Ag2AlTe3 [Cc, #9] | PBEsol (remark: without LO-TO splitting) | maximum zone-center phonon frequency (no LO-TO splitting) 307 1/cm
ScZr6N8 [Fm-3m, #225], neutral missing N atom (v_N) (6-fold site), 30-atom simulation cell, with respect to the elemental phases | r²SCAN | E_form 4.4 eV
Hf2MoFe3 [R-3m, #166], neutral Mo antisite on the Hf site (Mo_Hf), 24-atom simulation cell, with respect to the elemental phases | PBEsol (remark: not the ground state) | E_form 1.2 eV
Mg14NbBi [P-6m2, #187], neutral missing Mg atom (v_Mg) (next to 10 Mg and 2 Nb), 48-atom simulation cell | vdW-DF2 | DOS within ~0.4 eV of E_F 0.502 states/eV per atom
MgCu2O4 [Imma, #74], neutral Mg antisite on the Cu site (Mg_Cu) (6-fold site), 28-atom simulation cell, with respect to the elemental phases | PBEsol (remark: doubtful) | E_form -3.2 eV
Sr2B2S5 [P1, #1], neutral interstitial S (S_i), 36-atom simulation cell, with respect to the elemental phases | r2SCAN+D3(BJ) | E_form -0.1 eV
CaPtPdGa2 [P4/nmm], (100) surface, 4.1 Å film | r²SCAN | DOS within ~0.2 eV of E_F 0.428 states/eV per atom
ordered Ga0.5Al0.5P [P21/m, #11] | r²SCAN | ΔE_f -0.4 eV/atom